DFT results

DFT (PBEsol) gives TiSn3O8 in Immm, No. 71 (remark: doubtful) an electron effective mass of 0.37 m_e. r2SCAN meta-GGA predicts that tetragonal PbTiO3 in P4mm (at 16 GPa) (remark: doubtful) has an electron effective mass of 0.69 m_e.